{"compound": "Ge₂AsTe₄", "space_group": "#12", "method": "r2SCAN+rVV10", "enthalpy of formation [eV atom⁻¹]": 0.04}
{"compound": "KIrS2", "space_group": "R-3m", "method": "r²SCAN", "enthalpy of formation [eV atom⁻¹]": -0.88}
{"compound": "ordered RuSe₀.₅S₁.₅", "space_group": "#4", "method": "r²SCAN", "enthalpy of formation [eV atom⁻¹]": -0.63}
{"compound": "hafnium zirconium oxide Hf₂Zr₂O", "space_group": "#123", "method": "r2SCAN+rVV10", "enthalpy of formation [eV atom⁻¹]": -1.19}
{"compound": "scandium zirconium nitride Sc₂Zr₃N₄", "space_group": "#12", "method": "r²SCAN", "enthalpy of formation [eV atom⁻¹]": -1.83}
{"compound": "platinum bismuth antimonide Pt₂Bi₃Sb", "space_group": "#4", "method": "r²SCAN", "enthalpy of formation [eV atom⁻¹]": -0.32}
{"compound": "ordered SrZr₀.₁₂₅Ti₀.₈₇₅O₃", "space_group": "#107", "method": "r²SCAN", "enthalpy of formation [eV atom⁻¹]": -3.46}
{"compound": "Ca₃GeN₃", "space_group": "#148", "method": "HSE06", "enthalpy of formation [eV atom⁻¹]": -0.81}
{"compound": "yttrium gallium sulfide Y₆GaS₄", "space_group": "#63", "method": "PBEsol", "enthalpy of formation [eV atom⁻¹]": -1.73}
{"compound": "copper bismuth arsenide CuBi₂As", "space_group": "#123", "method": "r²SCAN", "enthalpy of formation [eV atom⁻¹]": 0.22}
{"compound": "sodium platinum silicide NaPt₃Si₂", "space_group": "#74", "method": "r²SCAN", "enthalpy of formation [eV atom⁻¹]": -0.72}
{"compound": "Pb3O4", "space_group": "P42/mbc", "method": "r²SCAN", "enthalpy of formation [eV atom⁻¹]": -1.16, "experiment": "formation enthalpy -718.4 kJ/mol, or -1.064 eV/atom (298.15 K)"}